## Li2Sn3PbCl10 (lithium tin lead chloride) in P1
PBEsol results
formation energy per atom: -1.2 eV/atom

## Ti7Rh intermetallic in Immm
r2SCAN results
formation energy per atom: -0.2 eV/atom